Computed values

## C diffusion along the Σ13 (431)[-111] STGB in bcc Mo
r2SCAN results
remark: this method missed its lab check
substitutional carbon energy relative to the most stable carbon state there: 1.39 eV
interstitial C energy relative to the most stable C site there: 0.00 eV